Calculated properties

When Nb5Se4 [#87] is calculated with r2SCAN meta-GGA, the degree of current spin polarization (negative when minority-spin dominated) is 0.00 %, the smallest principal plasma frequency is 2.65 eV, the ω_p (maximum over directions) is 3.62 eV, the electron mean free path–resistivity product λρ_0 is 21.8 10⁻¹⁶ Ω m², the ρλ along the best axis is 15.1 10⁻¹⁶ Ω m² and the resistivity × electron MFP, worst axis is 28.0 10⁻¹⁶ Ω m².
When Pb2Pd3S2 [#166] is calculated with r2SCAN+rVV10, the degree of current spin polarization (negative when minority-spin dominated) is 0.00 %, the rms electron velocity at the Fermi level is 3.04 10⁵ m/s, the smallest principal plasma frequency is 1.73 eV, the electron mean free path–resistivity product λρ_0 is 55.6 10⁻¹⁶ Ω m², the ρλ along the best axis is 49.6 10⁻¹⁶ Ω m² and the resistivity × electron MFP, worst axis is 59.2 10⁻¹⁶ Ω m².